Computed values

At the r2SCAN+rVV10 level, a surface F atom (bonded to Hf; 0.9 Å above the adsorbate-free surface's top heavy atom) beside reacted F2 (split into 2 × F (on Hf)) on surface-fluorinated monoclinic HfO₂(001) bearing 7.6 bridging fluorine atoms per square nanometer (θ = 0.95 nm⁻²) (remark: one of several forms of this termination; the surface is metastable, as it has a lower form; other products may be lower) shows a d_F-Hf of 1.89 Å.